First-principles data

Task: estimate the DFT-PBEsol result for the band of the symmetric Si-N stretch of NH bonded to two Si (mixed with the skeletal bend at Si bonded to C, N and two O; antisymmetric Si-O stretch of O bonded to C and Si; the higher in wavenumber of 2 such; one mode per cell) at the reacting site after the step N-H* + Si(nPr)(OMe)3 → N-Si(nPr)(OMe)2* + MeOH on β-Si3N4(0001) with NH2 and NH coverages of 6.0 and 6.0 nm⁻² (A_cell = 1.5 nm²) (remark: such values missed their lab check in r2SCAN+rVV10; the product may have lower forms).
Answer: harmonic frequency 794 cm^-1